crystal & system & theory & C$_{Q}$(⁶⁹Ga) [MHz] & spin density integrated over the atom's Voronoi cell [electrons] \\
\hline
hexagonal gallium mononitride & Ga-site Hg, charge +1, spin 1, about Cs symmetry, nucleus: Ga with 4 N at 1.93 to 1.94 Å, 1.94 Å from the atom with the most spin, mean of 2 alike & r2SCAN on HSE06 geometries & 9.07 & -0.004 \\